DFT results

Task: estimate the PBEsol result for Sn2C13Si (P3m1).
Answer: mean atomic volume 8.9 A^3/atom

Q: What does r2SCAN give for Pd₈Mn (I4/mmm)?
A: The mean atomic volume is 14.9 A^3/atom.

Task: estimate the r2SCAN result for RuIr6Ni (P4/mmm).
Answer: bulk elastic modulus 351 GPa

Q: What does rVV10 give for C₃Br₃N₃ (C2/c)?
A: The mean atomic volume is 18.4 A^3/atom.